| crystal | symmetry | case | functional | remark | result |
|---|---|---|---|---|---|
| ZrCl₃ | P6₃/mcm | -1.2% biaxial strain in the (10-10) plane | PBE+D3(BJ) | doubtful: the average over energy may be far from the value at the Fermi level itself, and can even change the other way | N(E) within ~0.2 eV of E_F 0.376 states/eV per atom |
| ZrSi₂N₄ | Cc | - | GGA-PBEsol | - | ⟨d⟩ from the Zr site to its 4 NNs 2.104 Å |